{"compound": "a free-standing (110) film of 8 cation layers cut from polar orthorhombic (Pca21) HfO2", "system": "polar axis c, at -3% biaxial strain, bare", "method": "r²SCAN+rVV10", "remark": "not checked against measurements; it may have no barrier to the lower form; only metastable", "mean cation Bader charge in cation layer 1 (counted from the surface, mean of both faces) [e]": 2.57, "mean cation Bader charge in cation layer 2 (counted from the surface, mean of both faces) [e]": 2.63, "mean cation Bader charge in cation layer 3 (counted from the surface, mean of both faces) [e]": 2.65, "mean cation Bader charge in cation layer 4 (counted from the surface, mean of both faces) [e]": 2.65}